Simulation summary

(11-20) InSbTe2 surface [R3m], 6.4 Å thin film / HSE06 / calculated band gap: 0.2 eV
platinum palladium germanide (PtPd2Ge4) [R-3m], (11-20) face, 9.8 Å thin film / GGA-PBEsol / density of states within about 0.2 eV of the Fermi level: 0.369 states/eV per atom
palladium silver oxide (Pd3AgO6) [Cmmm] / OFR2 / density of states within about 0.4 eV of the Fermi level: 0.344 states/eV per atom
Zr10Ga3Bi3 [P-62m], neutral Ga vacancy, 32-atom cell / r²SCAN / mean outward shift of the defect site's first shell of neighbours: 0.028 Å / largest shift of a host atom: 0.418 Å
ordered Ge0.2Si0.8 [I4_1/a], neutral silicon vacancy, supercell of 40 atoms, under silicon-rich conditions / LDA (remark: doubtful: it includes the strain energy of another functional's geometry) / defect formation energy: 3.6 eV
PtPd5Cu6 intermetallic [Cmmm] / GGA-PBEsol / elastic Debye temperature: 298.7 K
gold silver bismuth selenide (AuAgBiSe3) [P2_1/m] / HSE06 (remark: doubtful: it includes the strain energy of another functional's geometry) / energy of formation: -0.1 eV/atom
MnAu5Ni6 [Pmm2] / GGA-PBEsol / spin polarisation near the Fermi level: -23.83 %